* amorphous WO3 with 4.1 OH per nm² (a model of tungsten's native oxide), reaction O-H* + HfCp2Cl2 → O-Hf(C5H5)2Cl* + HCl (HfCp2Cl2 = dichlorobis(cyclopentadienyl)hafnium), 1.46 nm² cell: ωB97M-V//r2SCAN+rVV10 (remark: r2SCAN+rVV10 missed its lab check on barriers; a lower path may exist; a structure isn't fully relaxed; one patch of a glass that a learned potential made) activation barrier relative to the adsorbed state 0.80 eV, apparent barrier (transition state vs. separated reactants) -0.25 eV
* silicon, substitutional Ta (Ta_Si), spin state with total moment 0 μB for defect charge +1 and 1 μB for defect charge 0: HISS (remark: this method missed its lab check) ε(+/0) − Ev 0.29 eV, Ec − ε(+/0) 1.13 eV [lab value: Si (Fd-3m): defect level above the valence band = 0.58 eV (for Ta, donor), defect level below the conduction band = 0.58 eV (for Ta, donor)]
* gas-phase reaction GeCl4 + NH3 → GeCl3(NH2) + HCl: ωB97M-V//PBE0-D3(BJ) in PySCF (remark: not checked against measurements) 298 K reaction enthalpy 36.5 kJ/mol
* amorphous In-Ga-Zn-O (In:Ga:Zn = 1:1:2), O atom (bonded to 2 In and 1 Ga at 1.84 to 2.14 Å), melt-quench model no. 3, without defects: r2SCAN with semicore states (remark: such values missed their lab check; a learned potential made the glass) ¹⁷O quadrupolar coupling constant C_Q 5.41 MHz
* yttrium (P63/mmc), cubic stacking inclusion, four layers thick, on (0001), two-interface total: LDA on r2SCAN geometries (remark: not checked against measurements) fault energy per unit area 75.9 mJ/m²
* gas-phase reaction InCl(NMe2)2 → InCl(NMe2) + NMe2: a collision-limit estimate on ωB97M(2)//PBE0-D3(BJ) (remark: not checked against measurements; a structure keeps a stray imaginary mode) upper limit of log10 k∞ (k∞ in s⁻¹) at 200 °C -4.8, upper limit of log10 k∞ (k∞ in s⁻¹) at 300 °C -0.3, upper limit of log10 k∞ (k∞ in s⁻¹) at 400 °C 2.8
* amorphous SiO2 of ordinary density, built by bond switching, reaction Si-O + HF → Si-F + H-O of one molecule with one Si-O bond, at one 1.63 Å bond picked as typical, with the attacked Si bonded to 4 O, and the leaving O to 2 Si at an angle of 130° to the bond, with the molecule beside it, before it reacts: r2SCAN+rVV10 (remark: the glass is a bond-switching model) separation between the Si under attack and the departing O 1.63 Å, distance from the molecule-derived F to the attacked Si site 3.34 Å, d(F_molecule–H_transferred) 0.95 Å, O···H distance (leaving atom to transferred atom) 4.19 Å
* the gas-phase reaction Sn(OtBu)4 + H2S → Sn(OtBu)3(SH) + tBuOH: PBE0-D3(BJ) (remark: not checked against measurements) 298 K reaction enthalpy -32.5 kJ/mol, molar reaction entropy Δ_rS_m at 298 K and 1 bar 49 J/(mol K)